Computed values

LDA gives Cs2CdSeSO6 (space group R-3m) (R-3m ordering, 0% unlike pairs) (remark: doubtful: it includes the strain energy of another functional's geometry) an energy difference ΔE with respect to the R3m ordered configuration of 1.919 meV per atom.
optB88-vdW predicts that Y3Sc4N7 (space group R-3m) (R-3m ordering, 29% unlike pairs) (remark: doubtful: it includes the strain energy of another functional's geometry) has an energy difference ΔE with respect to the R3m ordered configuration of -0.168 meV per atom.
PET-OMAD-S (machine-learned potential) gives Au2In3Sn (space group R-3m) (R-3m order with 25% unlike pairs) an energy difference ΔE with respect to the R3m ordered configuration of 0.914 meV per atom.
revPBE predicts that B2NP (space group P-4m2) (Pm ordering, 67% unlike pairs) (remark: doubtful: it includes the strain energy of another functional's geometry) has an energy difference ΔE with respect to the R3m ordered configuration of -23.52 meV per atom.
HSE gives GaB3SbAs3 (space group R3m) (Cm ordering, 50% unlike pairs) (remark: doubtful: it includes the strain energy of another functional's geometry) an energy difference ΔE with respect to the R3m ordered configuration of 0.425 meV per atom.
r²SCAN gives Al2PAs (space group P-4m2) an energy difference ΔE with respect to the R3m ordered configuration of -1.465 meV per atom.
PET-MAD-S 1.6+D3(BJ) (machine-learned potential) predicts that Cd2SeTe (space group P-4m2) has an energy difference ΔE with respect to the R3m ordered configuration of -5.306 meV per atom.
GGA-PBE gives Zn2SSe (space group Ima2) an energy difference ΔE with respect to the R3m ordered configuration of -1.257 meV per atom.
GFN1-xTB (tight binding) gives GaAlAs2 (space group Ima2) an energy difference ΔE with respect to the R3m ordered configuration of -2.460 meV per atom.
LDA predicts that Cs4SnTeS3 (space group Cm) (Cm ordering, 50% unlike pairs) (remark: doubtful: it includes the strain energy of another functional's geometry) has an energy difference ΔE with respect to the R3m ordered configuration of -0.034 meV per atom.
GGA-PBE gives Ga2PAs (space group Ima2) (remark: doubtful: it includes the strain energy of another functional's geometry) an energy difference ΔE with respect to the R3m ordered configuration of -1.054 meV per atom.
r²SCAN gives Cd3HgSTe3 (space group Imm2) (remark: doubtful: it includes the strain energy of another functional's geometry) an energy difference ΔE with respect to the R3m ordered configuration of 0.098 meV per atom.